Task: estimate the one-shot HSE06 on r2SCAN+rVV10 orbitals and geometries result for an antipolar Pbca Hf₀.₅Zr₀.₅O₂ (001) slab in vacuum (6 cation layers) (indexed on a 10.0 × 5.2 × 5.1 Å cell, Hf and Zr in alternate planes, bare, doped with 1 Sr for Hf and 1 O vacancy per 53 Å² cell, dopants in the outermost cation layer) (remark: the same calculation in r2SCAN+rVV10 missed its lab check; the doped film is only metastable with the dopants in the middle; includes a rearrangement of a face with the dopants in the middle).
Answer: dopant segregation energy referenced to the mid-film site, negative when segregation is favored -1.940 eV per Sr